Calculated properties

Calculations on ScFeIn2 (Cmcm) with DFT (r2SCAN) yield a Sc 3d PDOS per atom integrated over occupied states of 1.8, a Sc 3d-band center vs. E_F (occupied states) of -1.61 eV, a Fe 3d PDOS per atom integrated over occupied states of 6.7, a Fe 3d-band center vs. E_F (occupied states) of -2.51 eV, an In 5s PDOS per atom integrated over occupied states of 1.1 and an In 5s-band center vs. E_F (occupied states) of -6.12 eV. Calculations on trigonal potassium magnesium aluminum bromide KMgAlBr6 (P-31c) with r²SCAN+rVV10 shifted to the HSE06 gap yield a n_o(589 nm) of 1.82 and a refractive index along the c axis at 589 nm of 1.80. With DFT (r2SCAN), we obtain for Rh5PdZn6 (Cmmm) a R(450 nm) of 52 %, a R(550 nm) of 52 %, a R(633 nm) of 51 % and a R(650 nm) of 51 %. Calculations on triclinic C34H26 (P-1) with r²SCAN+rVV10 yield an electron density-of-states effective mass of 5.0 m0, a CB effective density of states at 300 K of 2.8e+20 cm⁻³, an energy separation to the next conduction band of 0.64 eV, a m_h* of 5.1 m0, a density of states effective mass of holes of 5.8 m0 and a N_V (300 K) of 3.5e+20 cm⁻³. Calculations on ScMg2Bi (P4/mmm) with DFT (r2SCAN) yield an average atomic basin volume of scandium from Bader analysis of 15.7 Å³, an average atomic basin volume of magnesium from Bader analysis of 15.1 Å³ and an average atomic basin volume of bismuth from Bader analysis of 47.5 Å³. With DFT (r2SCAN), we obtain for orthorhombic intermetallic Mg2RuIn (Imm2) a modulus of the indium nuclear quadrupole coupling e²Qq/h of 148 MHz and a highest nuclear quadrupole resonance frequency of indium of 24.6 MHz. Calculations on LaYMg2 (P4/mmm) with DFT (r2SCAN) yield a cell volume per atom of 29.4 Å^3/atom. Calculations on AgCuGa2Te2Se2 (C2) with r²SCAN+rVV10 yield a single-crystal elastic constant C11 of 92.6 GPa, a single-crystal elastic constant C12 of 49.1 GPa, a single-crystal elastic constant C13 of 31.4 GPa, a single-crystal elastic constant C22 of 76.3 GPa, a single-crystal elastic constant C23 of 50.3 GPa and a single-crystal elastic constant C33 of 99.6 GPa. With DFT (r2SCAN), we obtain for tetragonal barium cobalt palladium nitride Ba2CoPdN (P4/mmm) an absorption cross section per unit volume of a small sphere in water from 400 to 700 nm of 17 μm²/μm³ and an absorption cross section per unit volume of a small sphere in water from 700 to 1350 nm of 4.8 μm²/μm³. Calculations on orthorhombic intermetallic Sr3AuZn (Pmmn) with DFT (r2SCAN) yield an E_form of -0.38 eV per atom. Calculations on Zr4CuN2 (Cmcm) with DFT (r2SCAN) yield a Zr 4d PDOS per atom integrated over occupied states of 2.8, a Zr 4d-band center vs. E_F (occupied states) of -2.34 eV, a Cu 3d PDOS per atom integrated over occupied states of 9.6, a Cu 3d-band center vs. E_F (occupied states) of -3.51 eV, a N 2p PDOS per atom integrated over occupied states of 4.1 and a N 2p-band center vs. E_F (occupied states) of -4.73 eV. With r²SCAN+rVV10, we obtain for trigonal Ba6ClH2N3 (P-3m1) an electron density-of-states effective mass of 1.7 m0, a CB effective density of states at 300 K of 5.5e+19 cm⁻³, an energy separation to the next conduction band of 0.05 eV, a m_h* of 2.4 m0, a density of states effective mass of holes of 5.8 m0 and a N_V (300 K) of 3.5e+20 cm⁻³.